DFT results

[r2SCAN] cubic ordered ZnSe₀.₈₇₅S₀.₁₂₅ in F-43m: wavenumber of the most intense Raman band = 172 cm⁻¹, area % of the strongest Raman peak = 28, Raman efficiency of the strongest peak = 15 ×10⁻⁹ per cm per sr, total Raman efficiency S_tot = 51 ×10⁻⁹ per cm per sr, average electronic permittivity ε_el = 6.28
[r2SCAN] rhombohedral O₁₂WY₆ in R-3: wavenumber of the most intense Raman band = 797 cm⁻¹, area % of the strongest Raman peak = 32, Raman efficiency of the strongest peak = 210 ×10⁻⁹ per cm per sr, total Raman efficiency S_tot = 650 ×10⁻⁹ per cm per sr, average electronic permittivity ε_el = 4.21